Formula & Symmetry & Functional & Volume by a learned potential, on a structure that it relaxed and DFT didn't [Å³ per atom] & Formation energy by a learned potential, on a structure that it relaxed and DFT didn't [eV per atom] & Energy above rivals by a learned potential, on a structure that it relaxed and DFT didn't [meV per atom] \\
\hline
Ti3Mo2Cu2Cd & P4/mmm & a learned potential, on a structure that the potential relaxed and DFT didn't & 15.47 & -0.050 & 70 \\